Computed values

* monoclinic Bi2ZnFeTe5 in Cm: r²SCAN+rVV10 density 6.86 g/cm³
* monoclinic Ti3Ag2Ge3 in C2/m: r2SCAN density 7.27 g/cm³, energy above competing phases 64 meV/atom, cohesive energy 4.36 eV/atom, states at Fermi level 0.47 per eV per atom
* orthorhombic FeN in Cmcm: r2SCAN density 4.95 g/cm³, cohesive energy 4.77 eV/atom
* tetragonal CaBe(CO3)2 in P-42_1m: r2SCAN density 2.12 g/cm³, energy above competing phases 83 meV/atom, cohesive energy 5.96 eV/atom
* ReFe4 in Fmmm: r2SCAN density 10.86 g/cm³, cohesive energy 5.20 eV/atom, states at Fermi level 0.64 per eV per atom
* monoclinic Sn3GeTe4 in Pm: r²SCAN+rVV10 density 6.24 g/cm³, energy above competing phases 32 meV/atom, cohesive energy 3.26 eV/atom
* tetragonal MgCoC in P4/nmm: PBEsol density 4.37 g/cm³, states at Fermi level 0.29 per eV per atom
* monoclinic Ag4ZnS3 in P2_1: r²SCAN+rVV10 density 6.62 g/cm³, energy above competing phases 55 meV/atom, cohesive energy 3.22 eV/atom
* orthorhombic SrZnGa2S5 in Pca2_1: r2SCAN density 3.64 g/cm³, energy above competing phases 50 meV/atom, cohesive energy 3.88 eV/atom
* rhombohedral Tl6Se2S in R-3: HSE06+D3 density 8.75 g/cm³, energy above competing phases 20 meV/atom
* trigonal Ga2Ge7 in P-3m1: r2SCAN density 5.41 g/cm³, energy above competing phases 23 meV/atom, states at Fermi level 0.09 per eV per atom
* monoclinic Sb2SiS5 in P2/c: r²SCAN+rVV10 density 3.33 g/cm³, energy above competing phases 30 meV/atom, cohesive energy 3.68 eV/atom
* YMn2Si2 in I4/mmm: r2SCAN density 5.36 g/cm³, cohesive energy 4.61 eV/atom, states at Fermi level 0.377 per eV per atom; vs experiment: density = 5.18 g/cm³ (ThCr2Si2 type, powder, 293 K, from lattice constants, neutron diffraction)
* orthorhombic Y2ZnGeO6 in Ibca: r2SCAN density 5.57 g/cm³, energy above competing phases 50 meV/atom, cohesive energy 5.88 eV/atom
* TaFeAl2 in P4/nmm, no spin: r2SCAN density 8.17 g/cm³, cohesive energy 5.06 eV/atom, states at Fermi level 0.532 per eV per atom
* monoclinic Al2RuO5 in C2/c: r2SCAN density 5.29 g/cm³, energy above competing phases 58 meV/atom, cohesive energy 5.92 eV/atom
* tetragonal Co2PdBi in I4/mmm: r²SCAN+rVV10 density 11.65 g/cm³, energy above competing phases 479 meV/atom, cohesive energy 3.92 eV/atom, states at Fermi level 0.59 per eV per atom
* BiGaZrO5 in I4/mmm: r²SCAN+rVV10 density 6.28 g/cm³, energy above competing phases 179 meV/atom, cohesive energy 5.57 eV/atom
* BiVSiO6 in Pc: r²SCAN+rVV10 density 4.63 g/cm³, energy above competing phases 114 meV/atom, cohesive energy 5.62 eV/atom
* La2YRhO6 in P21/c: r2SCAN density 6.82 g/cm³, energy above competing phases 32 meV/atom, cohesive energy 6.50 eV/atom
* monoclinic LaMgNiN3 in P2_1/m: r2SCAN density 4.73 g/cm³, energy above competing phases 156 meV/atom, cohesive energy 4.74 eV/atom
* monoclinic Hf2S5 in P2_1/m: r²SCAN+rVV10 density 5.74 g/cm³, energy above competing phases 4 meV/atom, cohesive energy 5.67 eV/atom
* triclinic Bi6O4(SO4)S4 in P-1, no spin: r²SCAN+rVV10 density 7.68 g/cm³, cohesive energy 3.95 eV/atom
* rhombohedral HfZrPd6 in R-3m: r2SCAN density 11.87 g/cm³, energy above competing phases 16 meV/atom, cohesive energy 5.43 eV/atom, states at Fermi level 0.31 per eV per atom
* monoclinic BaMnTaN3 in C2/c: r2SCAN density 7.83 g/cm³, energy above competing phases -2 meV/atom, cohesive energy 5.71 eV/atom
* triclinic Cs31Ti8O31 in P1: r²SCAN+U density 4.59 g/cm³, energy above competing phases 52 meV/atom
* tetragonal YScFe2Si2 in P4/nmm: r2SCAN density 4.89 g/cm³, energy above competing phases 46 meV/atom, cohesive energy 5.04 eV/atom, states at Fermi level 0.54 per eV per atom
* Zn2(CO3)S in Pmma: r²SCAN+rVV10 density 3.52 g/cm³, energy above competing phases 171 meV/atom, cohesive energy 4.51 eV/atom
* tetragonal Rh3Sn in I4/mmm: r2SCAN density 11.77 g/cm³, energy above competing phases -9 meV/atom, cohesive energy 5.18 eV/atom, states at Fermi level 0.64 per eV per atom
* monoclinic Hf4NiB in C2/m: r2SCAN density 12.62 g/cm³, energy above competing phases 24 meV/atom, cohesive energy 6.46 eV/atom, states at Fermi level 0.63 per eV per atom
* trigonal KNb6Te8 in P-3: r²SCAN+rVV10 density 7.23 g/cm³, energy above competing phases 2 meV/atom, cohesive energy 4.74 eV/atom, states at Fermi level 0.22 per eV per atom
* tetragonal MgNi5As4 in P4_2mc: r²SCAN+rVV10 density 7.35 g/cm³, cohesive energy 4.18 eV/atom, states at Fermi level 0.427 per eV per atom